First-principles data

| Crystal | Theory | Smallest distance between two W atoms [Å] |
|---|---|---|
| bcc W Σ3[1-10](110)/(114) ATGB | r²SCAN | 2.51 |